Simulation summary

r²SCAN+rVV10 gives BaH3BO4 (P-1) a shear modulus of 25 GPa and a Young's modulus of 65 GPa.